UCuGa(10-10) (P63/mmc, #194), 4.0 Å slab
functional: PBEsol+SOC
surface energy: 1.57 J/m²

Sc3GeS2(11-20) (P-3m1, #164), 5.6 Å slab
functional: r²SCAN
surface energy: 1.36 J/m²

Y2CuSe(100) (Cmcm, #63), 3.9 Å slab
functional: HSE06
remark: doubtful: it includes the strain energy of another functional's geometry
surface energy: 1.18 J/m²

InAl3As3Sb(11-20) (P3m1, #156), 6.2 Å slab
functional: PBEsol
surface energy: 0.61 J/m²

InGa2AlO6(100) (C2/c, #15), 9.3 Å slab
functional: r²SCAN+rVV10
remark: doubtful: it includes the strain energy of another functional's geometry
surface energy: 1.40 J/m²

Ca4AuSnN2(010) (Amm2, #38), 8.7 Å slab
functional: r²SCAN
surface energy: 1.14 J/m²

Ni2GaGe2(010) (Pmmn, #59), 8.2 Å slab
functional: HSE06
remark: doubtful: it includes the strain energy of another functional's geometry
surface energy: 0.88 J/m²

InGaAl3Sb5 (Imm2), (010) surface, 4.4 Å film
functional: mBEEF
remark: doubtful: it includes the strain energy of another functional's geometry
surface energy: 0.48 J/m²

MnCoPt2Ni2(001) (P2/m, #10), 12.7 Å slab
functional: BEEF-vdW
remark: doubtful: it includes the strain energy of another functional's geometry
surface energy: 1.28 J/m²

TiRhP(10-10) (P-62m, #189), 5.4 Å slab
functional: HSE06
remark: doubtful: it includes the strain energy of another functional's geometry
surface energy: 2.51 J/m²

InGa3Al2P6(100) (C2, #5), 5.9 Å slab
functional: PBEsol
surface energy: 0.97 J/m²

Rh8Sn(100) (I4/mmm, #139), 8.1 Å slab
functional: PBEsol
surface energy: 2.60 J/m²

Ti3Co2Cu3(10-10) (P-62m, #189), 11.2 Å slab
functional: WC
remark: doubtful: it includes the strain energy of another functional's geometry
surface energy: 2.89 J/m²

HfW2TiO8(100) (Imm2, #44), 10.1 Å slab
functional: r²SCAN
surface energy: 1.00 J/m²

AgInSn(110) (F-43m, #216), 7.0 Å slab
functional: GAM
remark: doubtful: it includes the strain energy of another functional's geometry
surface energy: 0.32 J/m²

Ca2AgGaN(001) (P21/m, #11), 7.4 Å slab
functional: PBEsol
surface energy: 0.59 J/m²

Ti2InN (P63/mmc), (11-20) surface, 7.6 Å film
functional: HSE06
remark: doubtful: it includes the strain energy of another functional's geometry
surface energy: 1.85 J/m²

NaSnF2Br(010) (P21/m, #11), 8.1 Å slab
functional: HSE06
remark: doubtful: it includes the strain energy of another functional's geometry
surface energy: 0.15 J/m²

TiTaCN(11-20) (R3m, #160), 6.1 Å slab
functional: r²SCAN
surface energy: 3.17 J/m²

BaTeI (Immm), (010) surface, 16.2 Å film
functional: HSE06
surface energy: 0.10 J/m²

Co8In(001) (I4/mmm, #139), 3.6 Å slab
functional: HSE06
remark: doubtful: it includes the strain energy of another functional's geometry
surface energy: 1.51 J/m²

IrRhCoNi(11-20) (R3m, #160), 6.6 Å slab
functional: HSE06
remark: doubtful: it includes the strain energy of another functional's geometry
surface energy: 2.04 J/m²

Mg5PdAg4(110) (P4/mmm, #123), 9.2 Å slab
functional: SOGGA
remark: doubtful: it includes the strain energy of another functional's geometry
surface energy: 1.13 J/m²

MnIr3(11-20) (P-6m2, #187), 6.7 Å slab
functional: LDA
remark: doubtful: it includes the strain energy of another functional's geometry
surface energy: 4.10 J/m²

GdFeO3-type lanthanum titanium trioxide(100), 11.2 Å slab
functional: MACE-MPA-0 (machine-learned potential)
surface energy: 0.98 J/m²

PbCdSe2(10-10) (P63mc, #186), 7.3 Å slab
functional: rSCAN
remark: doubtful: it includes the strain energy of another functional's geometry
surface energy: 0.16 J/m²

BaCa(101) (P4/nmm, #129), 8.3 Å slab
functional: PET-OMat-S (machine-learned potential)
surface energy: 0.28 J/m²

VGa2Al8(001) (P-1, #2), 20.8 Å slab
functional: r²SCAN
remark: doubtful: it includes the strain energy of another functional's geometry
surface energy: 0.98 J/m²

Ag3Zn3In(0001) (P63/m, #176), 7.0 Å slab
functional: HSE06
remark: doubtful: it includes the strain energy of another functional's geometry
surface energy: 0.69 J/m²

InGa3P2As2(010) (Cm, #8), 6.0 Å slab
functional: BLYP+D3
remark: doubtful: it includes the strain energy of another functional's geometry
surface energy: 0.85 J/m²

LaRhGa(100) (P4/nmm, #129), 10.7 Å slab
functional: mBEEF
remark: doubtful: it includes the strain energy of another functional's geometry
surface energy: 0.98 J/m²

CsYbI3(001) (Pnma, #62), 16.6 Å slab
functional: PET-OMat-S+D3(BJ) (machine-learned potential)
surface energy: 0.31 J/m²